DFT results

DFT (PBEsol) gives the In-Ru compound InRu (Pm-3m) a DOS within ~0.2 eV of E_F of 1.113 states/eV per atom, a Fermi-surface average of v_F of 3.775 10⁵ m/s, an isotropic shear modulus μ (Hill approximation) of 80.57 GPa, a VRH Young's modulus of 211.1 GPa, an elastic stiffness c11 of 248.7 GPa and an elastic stiffness c12 of 153.1 GPa.

PW91 predicts that HfTa2C3 (Immm) (-1.5% biaxial strain in the (001) plane, other dimensions held) has a DOS within ~0.2 eV of E_F of 0.277 states/eV per atom, a strain-induced change in total energy of 12.51 meV atom⁻¹ and an average in-plane normal stress (+ tensile, − compressive) of -11.82 GPa.

DFT (PBE) predicts that Heusler FeCo2In (-2% strain applied along the [111] axis) (remark: doubtful) has a DOS within ~0.2 eV of E_F of 0.330 states/eV per atom and a near-E_F spin polarization of 23.41 %.

TPSS predicts that the Au-Bi compound Au2Bi (Fd-3m) has a DOS within ~0.2 eV of E_F of 0.232 states/eV per atom.

DFT (PBEsol) predicts that fcc elemental iron (remark: not the ground state) has a DOS within ~0.2 eV of E_F of 1.598 states/eV per atom, a Fermi-surface average of v_F of 3.777 10⁵ m/s and a maximum local spin moment of 0.000 μ_B. Experiment gives it an ordered moment of 0.7 μB (γ, for Fe, neutron diffraction).

DFT (PBEsol) predicts that TaGeSi (P3212) has a DOS within ~0.2 eV of E_F of 0.356 states/eV per atom.

DFT-LDA predicts that the nickel zinc antimonide NiZnSb (F-43m) has a DOS within ~0.2 eV of E_F of 0.372 states/eV per atom and a Fermi-surface average of v_F of 8.534 10⁵ m/s.

DFT (PBE) predicts that L11 NiCu (R-3m) (remark: doubtful) has a DOS within ~0.2 eV of E_F of 0.880 states/eV per atom and a near-E_F spin polarization of -29.73 %.

DFT (PBE) gives the vanadium indium carbide V2InC (P63/mmc) (+1.5% strain applied along the [1-100] axis) a DOS within ~0.2 eV of E_F of 0.718 states/eV per atom, a strain-induced change in total energy of 2.613 meV atom⁻¹ and a uniaxial tensile stress (negative in compression) of 3.562 GPa.

r2SCAN meta-GGA predicts that cubic Laves phase SrPd2 (Fd-3m) has a DOS within ~0.2 eV of E_F of 0.373 states/eV per atom, an isotropic shear modulus μ (Hill approximation) of 35.13 GPa, a VRH Young's modulus of 93.41 GPa, an elastic stiffness c11 of 126.0 GPa, an elastic stiffness c12 of 73.91 GPa and an elastic stiffness c44 of 42.94 GPa.

WC predicts that B2 VRu ((001) plane strained biaxially by -1%) has a DOS within ~0.2 eV of E_F of 1.486 states/eV per atom and a Fermi-surface average of v_F of 3.223 10⁵ m/s.

DFT (PBEsol) predicts that ordered Hf0.4Zr0.6N (C2/m) has a DOS within ~0.2 eV of E_F of 0.320 states/eV per atom.

DFT (PBE) gives an atomically thin sheet of titanium tin sulfide TiSnS4 a DOS within ~0.2 eV of E_F of 0.149 states/eV per atom.

DFT (PBEsol) predicts that TlGaBi2 (P3m1) (on the lattice of InGaBi2) has a DOS within ~0.2 eV of E_F of 0.195 states/eV per atom.

DFT (PBE) gives Hf3Zr (Pmm2) (+2.4% biaxial strain in the (010) plane) a DOS within ~0.2 eV of E_F of 0.788 states/eV per atom and a Fermi-surface average of v_F of 3.536 10⁵ m/s.

PW91 predicts that Heusler MnCo2Si (Fm-3m) has a DOS within ~0.2 eV of E_F of 0.309 states/eV per atom, a Fermi-surface average of v_F of 5.075 10⁵ m/s, a near-E_F spin polarization of 99.86 % and a maximum local spin moment of 3.280 μ_B. In the lab, it shows an ordered moment of 3.6 μB (L21, for Mn).